Calculated properties

Er₄Os₇Ge₆(111) slab (#229) / RPBE / adsorption energy of whole N2 in RPBE -0.35 eV
Li7MgBi (P3m1), (0001) surface / RPBE / adsorption energy of whole N2 in RPBE -0.52 eV
Li₂PrGe₂(112) slab (#139) / RPBE / adsorption energy of whole N2 in RPBE -0.19 eV
NdNiAl(101) slab (#62) / RPBE / adsorption energy of whole N2 in RPBE -0.69 eV
LuRuAl (Pnma), (101) surface / RPBE / adsorption energy of whole N2 in RPBE -0.75 eV
YCo3B2 (P6/mmm), (10-11) surface / RPBE / adsorption energy of whole N2 in RPBE -0.92 eV
Sc3Pt7Si4 (C2/m), (112) surface / RPBE / adsorption energy of whole N2 in RPBE -0.20 eV
ordered ScSe₀.₅S₀.₅(011̄2) slab (#160) / RPBE / adsorption energy of whole N2 in RPBE -1.37 eV
Fe₈Ga(0001) slab (#164) / RPBE / adsorption energy of whole N2 in RPBE -0.15 eV
TaP(001) slab (#109) / RPBE / adsorption energy of whole N2 in RPBE -1.53 eV
Tc₃Co(010) slab (#25) / RPBE / adsorption energy of whole N2 in RPBE -0.36 eV
WCoP (P-62m), (11-21) surface / RPBE / adsorption energy of whole N2 in RPBE -0.70 eV
ScTiCo₂Si₂(101) slab (#11) / RPBE / adsorption energy of whole N2 in RPBE -0.76 eV
Ca₄NiGe₃(100) slab (#12) / RPBE / adsorption energy of whole N2 in RPBE -0.97 eV
Mn₃Fe₉Si₄(142) slab (#38) / RPBE / adsorption energy of whole N2 in RPBE -0.45 eV
Sc4Rh3Sn (P4/mmm), (112) surface / RPBE / adsorption energy of whole N2 in RPBE -0.20 eV
CaTbTl₂(111) slab (#123) / RPBE / adsorption energy of whole N2 in RPBE -0.28 eV
Sc₂Co₃Ga(101̄2) slab (#194) / RPBE / adsorption energy of whole N2 in RPBE -0.89 eV
LaNiAl(101) slab (#62) / RPBE / adsorption energy of whole N2 in RPBE -0.73 eV
ScCoSi (P-62m), (11-21) surface / RPBE / adsorption energy of whole N2 in RPBE -0.90 eV
CaGdTl₂(110) slab (#123) / RPBE / adsorption energy of whole N2 in RPBE -0.22 eV
Cr23C6-type Fe23B6 (Fm-3m), (111) surface / RPBE / adsorption energy of whole N2 in RPBE -0.38 eV
CaCoSi(101) slab (#62) / RPBE / adsorption energy of whole N2 in RPBE -0.99 eV
Y₃Ru₄Al₁₂(101̄0) slab (#194) / RPBE / adsorption energy of whole N2 in RPBE -0.70 eV